TaNbCo$_4$ in R$\bar{3}$m was studied in MACE-MPA-0 (machine-learned potential), where its bulk modulus B$_0$ equals 239 GPa. Al$_3$AsSb$_2$ in Imm2 (biaxially strained by -3% in the (001) plane, cell otherwise fixed) was studied in PBE+D3(BJ), where its calculated lowest direct band-gap energy E$_{dir}$ equals 1.076 eV. Within DFT (PBEsol), BaAlSi in P$\bar{6}$m2 (under biaxial strain of -1% in the (0001) plane) (remark: without LO-TO splitting) is found to have a maximum zone-center phonon frequency (no LO-TO splitting) of 435 cm^-1. wurtzite aluminum arsenide in P6$_3$mc was studied in DFT (PBEsol), where its min. optical phonon freq. at Γ (imag. as negative) equals 67.05 cm^-1 and its average high-frequency dielectric constant equals 9.504. As measured, AlAs (phase not stated) has an electronic permittivity of 8.16 (printed as refractive index squared). CuAu-ordered Ga2AsP in P-4m2 (+1% biaxial strain in the (001) plane) was studied in DFT (PBE) (remark: without LO-TO splitting), where its maximum zone-center phonon frequency (no LO-TO splitting) equals 326 cm^-1. ScFeGe in P$\bar{6}$2m (ISPIN = 1) was studied in DFT-LDA, where its calculated electronic band gap equals 0.0 eV. Within GFN1-xTB (tight binding), 2H-tungsten diselenide (biaxially strained by -3.6% in the (0001) plane, cell otherwise fixed) is found to have an elastic strain energy of 33.70 meV/atom and a mean biaxial stress (tension positive) of -8.609 GPa. Within DFT (PBEsol), NbSi3C2Ge2 in P3m1 (at 6 GPa) is found to have a volume of 14 Å³/atom.